Calculated properties

HSE06 on r2SCAN geometries gives amorphous SiO2 (densified) containing one interstitial Mo atom (charge state 0, averaged over cells) (remark: not checked against measurements; the glass is a bond-switching model) a migration barrier over 10 Å from the lowest-energy site of 2.50 eV.

DFT-r2SCAN gives an O atom (bonded to 4 In; 3.80 Å from the defect) at an O vacancy holding one H (charge -1; as H on metal; the missing O was bonded to 4 In; nearest metals In at 1.7 Å, In at 2.3 Å, In at 2.4 Å, In at 2.7 Å and In at 3.2 Å) in amorphous In-Ga mixed oxide with a molar In-to-Ga ratio of 3:1 (remark: such values missed their lab check; a learned potential made the glass; it may ionize in a larger cell; metals trap two of the electrons, and in HSE06 such forms are almost never as stable as charge +1; the sign means little, as η is near 1) a ¹⁷O quadrupole coupling constant (C_Q) of -2.54 MHz and a quadrupole asymmetry parameter η of 0.90.

RPBE ΔSCF on r2SCAN+rVV10 geometries predicts that a surface Ta atom (bonded to 3 N, and to F and Mo of the adsorbate; 0.1 Å above the adsorbate-free surface's top heavy atom) beside reacted MoF6 (split into F4Mo (on Ta) and 2 × F (on Ta)) on bare θ-TaN(0001), ending in Ta (adsorption density 1.12 nm⁻²) (remark: its lab check passed, but had no case like this; the surface is metastable, as it has a lower form; its calibration, in a metal, may not carry over; other products may be lower) has a BE(Ta 4f7/2) relative to the Fermi edge with single-line experimental calibration of 22.87 eV.

LAK ΔSCF on r2SCAN geometries gives an In atom (with a share of the trapped electrons; neighbours O at 2.19, 2.20, 2.26, 2.28 and 2.44 Å; nearest metal Ga at 3.07 Å; 1.91 Å from the defect) at an O vacancy (charge 0; the missing O was bonded to 2 In and 2 Ga; nearest metals Ga at 1.7 Å, In at 1.9 Å, Ga at 2.6 Å, In at 2.7 Å and Ga at 3.6 Å) in amorphous phase of In-Ga-Zn-O with 2:3:1 cation stoichiometry (remark: not checked against measurements; a learned potential made the glass) an In 3d BE shift vs. mean In BE of the defect-free film of -0.25 eV.

harmonic transition-state theory on optB88-vdW//rev-vdW-DF2 predicts that the reaction CH3C(CH2)OH* → CH3C(CH)OH* + H* on Al/Ru-terminated RuAl(110) (remark: the same calculation in rev-vdW-DF2 missed its lab check on barriers) has a log10 of the forward rate constant in s⁻¹ at 200 °C of 12.0, a log10 of the forward rate constant in s⁻¹ at 300 °C of 12.2, a log10 of the forward rate constant in s⁻¹ at 400 °C of 12.4, a log10 of the reverse rate coefficient in s⁻¹ per surface site at 300 °C, for unit coverages of the reacting species of 8.0 and a log10 of the reactive sticking coefficient at 300 °C of 0.0.

RPBE at r2SCAN's lattice predicts that a Si–Nb defect pair (SiZr–NbZr) in monoclinic zirconium oxide (charge +1, C1 symmetry, local vibrational mode: the 2nd highest of 2, mainly a stretch of O-Si) (remark: its lab check passed, but had no case like this) has a harmonic wavenumber of 844 cm-1.

LAK on r2SCAN geometries gives a Zn atom (bonded to 4 O; 3.73 Å from the defect) at an O vacancy holding one H (charge -1; as H on metal; the missing O was bonded to 1 In and 3 Zn; nearest metals Zn at 1.9 Å, Zn at 2.1 Å, Zn at 2.1 Å, In at 2.2 Å and Zn at 3.1 Å) in amorphous In-Zn mixed oxide with a molar In-to-Zn ratio of 1:3 (remark: such values missed their lab check; a learned potential made the glass; it may ionize in a larger cell; metals trap two of the electrons, and in HSE06 such forms are almost never as stable as charge +1) a ⁶⁷Zn quadrupole coupling constant (C_Q) of 19.0 MHz.

DFT-r2SCAN predicts that zinc(II) oxide in P63mc (B4 structure, compression ∥ [0001], uniaxial stress state) has a transverse strain ε_[2-1-10] under an applied compressive strain of 0.8% of 0.3 %, a transverse strain ε_[2-1-10] under an applied compressive strain of 2% of 0.7 %, a transverse strain ε_[2-1-10] under an applied compressive strain of 4% of 1.4 %, a transverse strain ε_[2-1-10] under an applied compressive strain of 6% of 2.1 %, a transverse strain ε_[2-1-10] under an applied compressive strain of 8% of 2.9 % and a transverse strain ε_[2-1-10] under an applied compressive strain of 8.8% of 3.2 %.

CCSD(T)//ωB97X-D3(BJ) gives the gas-phase protolysis GeCl4 + CH3SH → GeCl3SCH3 + HCl (remark: the same calculation in ωB97M-V missed its lab check on activation energies; its basis overbinds saddles with such heavy atoms, so the barrier is probably too low) a 298 K activation enthalpy for the singlet channel measured from the separated-reactant asymptote of 103.7 kJ/mol.

r2SCAN ΔSCF on HSE06 geometries predicts that a Ga atom (bonded to 1 H at 1.65 Å and 3 N at 1.93 to 1.95 Å; bonded to the added H; 0.9 Å into the GaN from the interface at the Ga face (0001) of GaN) at an O vacancy with added H (charge +1; 0.7 Å into the amorphous Al2O3 from the interface at the Ga face (0001) of GaN) in a stack of Al2O3/GaN(0001) interface (remark: atoms' shifts narrowly missed their lab check; one small model of the interface; the glass has partly ordered) has a ΔBE(Ga 2p) vs. the interior average of defect-free GaN of 0.47 eV.

DFT-r2SCAN gives an In atom (bonded to 5 O and 1 H; to 6 O without the defect; 2.25 Å from the defect) at an O vacancy with one H 3.4 Å away (charge -1; as H on metal; the missing O was bonded to 3 In and 1 Zn; the metals nearest to the vacant site are Zn at 1.6 Å, In at 1.9 Å, In at 1.9 Å, In at 2.8 Å and In at 3.4 Å) in amorphous In-Zn oxide (In:Zn = 1:1) (remark: not checked against measurements; a learned potential made the glass; it may ionize in a larger cell; metals trap two of the electrons, and in HSE06 such forms are almost never as stable as charge +1; without the cell's charged background, about 0.2 eV higher per unit of positive charge; with the core hole its sign may differ) an In 1s binding energy shift in the initial-state approximation, relative to the In mean in the pristine film of 0.43 eV and a defect-induced initial-state shift in the In 1s binding energy of the same atom of 0.32 eV.

HSE06 on r2SCAN geometries predicts that an H on metal at an O vacancy holding one H (charge -1; with two electrons trapped on metals) in amorphous In-Zn mixed oxide with a molar In-to-Zn ratio of 2:1 (remark: such values missed their lab check, which had only other elements; a learned potential made the glass; most sites may ionize in a larger cell; some sites aren't minima in HSE06; some sites include a lasting rearrangement of the glass; most sites are probably less stable than at charge +1) has a ²H nuclear quadrupole coupling constant C_Q (mean absolute value, 22 sites) of 0.050 MHz, a ²H quadrupole coupling e²qQ/h (C_Q), smallest magnitude among 22 sites of 0.027 MHz, a maximum magnitude of the ²H quadrupolar coupling constant C_Q over 22 sites of 0.080 MHz, a 1σ width of the distribution of ²H quadrupolar coupling (C_Q) magnitudes over 22 sites of 0.013 MHz, a ⟨abs(C_Q)⟩ of ²H over 11 sites bonded to 2 In of 0.052 MHz and a mean ²H abs(C_Q), 5 sites bonded to 1 In and 1 Zn of 0.045 MHz.

r2SCAN ΔSCF on HSE06 geometries predicts that an O atom (bonded to 1 C at 1.42 Å and 1 Si at 1.68 Å with an angle of 116°; 1.4 Å from the defect's centre; 0.4 Å into the amorphous SiO2 from the interface) at a Si vacancy (charge +1; spin moment 1 μB; 0.7 Å into the 4H-SiC from the interface) in a stack of SiO2/4H-SiC(11-20) (remark: atoms' shifts narrowly missed their lab check; one small model of the interface; the mean of any spin-split line; includes a wider rearrangement of the stack; atoms move off their sites) has a ΔEB(O 1s) referenced to the average line position inside the a-SiO2 layer without the defect of 0.33 eV.

LAK on r2SCAN geometries gives a Ga atom (bonded to 4 O at 1.82 to 1.89 Å) in amorphous phase of In-Ga-Zn-O with 2:1:3 cation stoichiometry (sample 4, generated by quenching, no defect introduced) (remark: such values missed their lab check; a learned potential made the glass) a ⁷¹Ga quadrupole coupling constant (C_Q) of 18.3 MHz.

RPBE//rev-vdW-DF2 predicts that CNH2 on Al-terminated NiAl(100) (remark: the same calculation in rev-vdW-DF2 missed its lab check) has a formation energy taking CH4(g), NH3(g) and H2(g) as reference states of 2.10 eV.

r2SCAN+rVV10 predicts that a Sn atom (in C6H18N3Sn; bonded to 3 N, and to 2 Cu of the surface) of reacted Sn(NMe2)4 (split into C6H18N3Sn (on Cu) and C2H6N (on Cu)) on bare Cu(100) (coverage 0.99 per nm²) (remark: other products may be lower) has a shortest Sn–N bond length of 2.06 Å, a maximum Sn–N bond length of 2.20 Å, a minimum adsorbate–substrate bond length d(Sn–Cu) of 2.61 Å, a Sn-Cu bond length to surface (max) of 2.66 Å and a height along the surface normal, measured from the adsorbate-free slab's topmost heavy atom of 2.2 Å.

optB88-vdW//rev-vdW-DF2 predicts that Al(N(CH3)2)2* + ZrI4* → Al(N(CH3)2)2I* + ZrI3* on Al-terminated D0_23 ZrAl3(110) (remark: the same calculation in rev-vdW-DF2 missed its lab check) has an activation barrier with respect to the separately adsorbed reactants of 0.48 eV.

r2SCAN+rVV10 predicts that the reaction Al-N + H2 → Al-H + H-N of one molecule with one Al-N bond in amorphous Al3O3N (at one 1.89 Å bond picked as typical, with the attacked Al bonded to 1 O and 3 N, and the leaving N to 4 Al at angles of 82°, 88° and 114° to the bond, with the molecule beside it, before it reacts) (remark: a learned potential made the glass) has a r(Al_attacked–N_leaving) of 1.93 Å, an interatomic distance from the attacked Al center to the attacking H of the reacting molecule of 2.01 Å, a d(H_attacking–H_transferred) of 0.74 Å and a distance between the leaving-group nitrogen and the transferring hydrogen of 2.03 Å.

r2SCAN-D4//ωB97X-D3(BJ) gives the gas-phase protolysis Pt(CH2CHCH2)2 + CH3C(O)OH → Pt(CH2CHCH2)(CH3C(O)O) + CH3CHCH2 (remark: the same calculation in ωB97M-V missed its lab check on transition metals' reaction enthalpies) a ΔH_rxn at 298 K of -10.9 kJ/mol.

PBEsol on HSE06 geometries gives Zn on Al's site next to Zr on Al's site in wurtzite AlN in P63mc (charge -1, spin 1/2, about Cs symmetry, nucleus: Al with 4 N at 1.84 to 1.90 Å, 3.26 Å from the atom with the most spin, mean of 2 alike) (remark: the sign means little, as η is near 1) an aluminum-27 nuclear quadrupole coupling eQV_zz/h of 2.74 MHz.

RPBE//rev-vdW-DF2 predicts that CH3CH2OH(ads) → CH3CHOH(ads) + H(ads) on Me-amd-precovered (2.5 nm⁻²) Rh(111) (1.57 nm² cell, Me-amd: N,N'-dimethylacetamidinate) has an activation barrier for the back reaction starting from separately adsorbed products of 0.64 eV.

LAK on r2SCAN geometries gives an O atom (bonded to 1 In, 1 Ga and 1 Zn; 2.97 Å from the defect) at an O vacancy holding two H (charge +2; as one H on metal and a hydroxyl; the missing O was bonded to 1 In, 1 Ga and 2 Zn; nearest metals Zn at 2.0 Å, Zn at 2.0 Å, In at 2.2 Å, Ga at 2.4 Å and Zn at 3.4 Å) in amorphous phase of In-Ga-Zn-O with 1:1:2 cation stoichiometry (remark: such values missed their lab check; a learned potential made the glass) a ¹⁷O quadrupole coupling constant (C_Q) of 4.96 MHz.

HSE06 (partly with r2SCAN force constants) + T-matrix and Boltzmann transport predicts that Ag at the Si position (AgSi) in 4H-carborundum (polytype 4H, Si h-site, defect charge -1, spin 2S = 2, no carrier-phonon scattering, N_def = 1×10²⁰ cm⁻³, orientational average) (remark: the same calculation in r2SCAN missed its lab check on dopants that give free carriers; the defect's scattering is probably a little low; leaves out scattering by the defect's spin or reorientation; may not be converged in the phonon mesh; rough, as its electronic state depends on the k-points; the force constants are rough) has a lattice thermal conductivity κL at 200 K of 171 W m⁻¹ K⁻¹, a lattice thermal conductivity κL at 400 K of 95.2 W m⁻¹ K⁻¹ and a lattice thermal conductivity κL at 600 K of 71.3 W m⁻¹ K⁻¹.

PBE0-D3(BJ)/SMD//B3LYP-D4 gives the aqueous cleavage of the Si-O bond of Si(NH2)(OH)2-OSiH3 (a cluster model of silicon oxynitride) by HO2⁻ (keeping its O-O bond) (3 additional explicit water molecules, 1 M etchant, associative mechanism) (remark: this method missed its lab check) a ΔGRC relative to isolated reactants (T = 25 °C) of -10.8 kJ/mol, a Gibbs free energy of the first transition state (Si-O bond formation and H transfer) relative to the separated reactants at 25 °C of 39.0 kJ/mol, a ΔG of the first intermediate (adduct) vs. separated reactants at 25 °C of 8.6 kJ/mol, a G(TS2) − G(separated reactants) for H transfer at 25 °C of 18.4 kJ/mol, a Gibbs energy ΔG of the 2nd intermediate (addition complex) relative to the infinitely separated reactants at 25 °C of -1.8 kJ/mol and a Gibbs free energy of TS3 (Si-O bond formation) relative to the separated reactants at 25 °C of 36.7 kJ/mol.

r2SCAN-D4/SMD//B3LYP-D4 predicts that the aqueous cleavage of the Si-N bond of Si(NH2)2-NH in the ring Si(NH2)2NH(SiH2NH)3 (a cluster model of silicon nitride) by F⁻ (3 further explicit waters, etchant at 1 mol/L, an alternative to the lowest path found, associative path) (remark: this method missed its lab check; ωB97M-V's Si-N barriers are far below those from measured etch rates) has a Δ‡G at 25 °C (greatest increase from the reactants or any preceding local minimum) of 76.2 kJ/mol.

DFT-r2SCAN gives an In atom (bonded to 6 O; 3.94 Å from the defect) at interstitial H (charge +1; as a hydroxyl; nearest metals In at 2.6 Å, In at 2.7 Å, In at 2.7 Å, In at 2.8 Å and In at 2.8 Å) in amorphous In-Zn oxide (In:Zn = 5:1) (remark: not checked against measurements; a learned potential made the glass; without the cell's charged background, about 0.2 eV higher per unit of positive charge; with the core hole its sign may differ) an In 1s binding energy shift in the initial-state approximation, relative to the In mean in the pristine film of 0.08 eV and a defect-induced initial-state shift in the In 1s binding energy of the same atom of -0.01 eV.

PBEsol ΔSCF on r2SCAN+rVV10 geometries gives a surface Ti atom (bonded to 8 Si, and to Cl of the adsorbate; 0.1 Å above the adsorbate-free surface's top heavy atom; one of 3 alike) beside reacted GaCl3 (split into Ga (on Si) and 3 × Cl (on Ti)) on bare C54-TiSi2(001) (coverage 0.64 per nm²) (remark: its lab check passed, but had no case like this; the thin slab distorts; the surface is metastable, as it has a lower form; its calibration, in a metal, may not carry over; other products may be lower) a BE(Ti 2p3/2) relative to the Fermi edge with single-line experimental calibration of 454.15 eV.

DFT-HSE06 predicts that a W–Si defect pair (WHf–SiHf) in baddeleyite-type hafnium dioxide (charge -2, spin 1, about C1 symmetry, nucleus: O with 1 Si at 1.67 Å, 1 Hf at 2.15 Å and 1 W at 2.15 Å, 2.15 Å from the atom with the most spin) (remark: may be spin-contaminated) has a smallest-magnitude principal value of the ¹⁷O hyperfine tensor of 18.7 MHz, a ¹⁷O HFC principal value Aii (second largest in magnitude) of 25.4 MHz, a largest-magnitude principal value of the ¹⁷O hyperfine tensor of 38.8 MHz and a core-polarisation term of the isotropic ¹⁷O HFCC of -2.73 MHz.

DFT-r2SCAN gives a Sn–Li defect pair (SnGa–LiGa) in monoclinic gallia (charge -1, on the Ga site with 6 O at 1.94 to 2.07 Å, atom: O with 1 Ga at 1.80 Å, 1 Sn at 1.97 Å and 1 Li at 2.07 Å, 2.0 Å from the defect) a QTAIM atomic charge of O in the ground state of -1.29 e and a change in O Bader charge relative to the perfect crystal of 0.01 e.

r2SCAN on r2SCAN+rVV10 geometries gives a C atom (in C6H16N, which has no bond to the surface; bonded to 2 H, N and C; one of 3 alike) of reacted NEt3 (turned into C6H16N (with H from the slab, with no bond to the surface)) on hydroxylated (001) face of anatase-phase TiO2 bearing 4.7 terminal OH groups per square nanometer (adsorption density 0.78 nm⁻²) (remark: the real surface's full reconstruction is left out; other products may be lower) an atoms-in-molecules (AIM) charge on C in the ground state of 0.27 e, a net Bader charge of the core-ionized carbon atom, core-hole charge included of -0.78 e, a change in adsorbate Bader electron population from the ground state to the core-hole state (overestimates electron transfer) of 0.08 and a full span of initial-state C 1s XPS shifts within the set of like atoms (highest − lowest) of 0.35 eV.

LAK on r2SCAN geometries gives an O atom (bonded to 2 In and 1 Ga; 3.44 Å from the defect) at interstitial H (charge -1; as a hydroxyl; nearest metals Zn at 2.5 Å, Zn at 2.6 Å, Ga at 2.7 Å, In at 2.7 Å and In at 2.8 Å) in amorphous In-Ga-Zn oxide (In:Ga:Zn = 5:1:6) (remark: such values missed their lab check; a learned potential made the glass; it may ionize in a larger cell; metals trap two of the electrons, and in HSE06 such forms are almost never as stable as charge +1; includes a lasting rearrangement of the glass) a ¹⁷O quadrupole coupling constant (C_Q) of 4.27 MHz.

HSE06 ΔSCF on r2SCAN geometries predicts that an O atom (neighbours Ga at 1.85 Å (which has 4 O), Ga at 1.98 Å (5 O), In at 2.25 Å (5 O); 2.39 Å from the defect) at an O vacancy (charge +2; the missing O was bonded to 2 Ga and 1 Zn; nearest metals Zn at 2.1 Å, Ga at 2.4 Å, Zn at 2.9 Å, Ga at 2.9 Å and In at 3.1 Å) in a-InGaZnO4 (remark: not checked against measurements; a learned potential made the glass; without the cell's charged background, about 0.2 eV higher per unit of positive charge) has an O 1s BE shift vs. mean O BE of the defect-free film of 0.12 eV.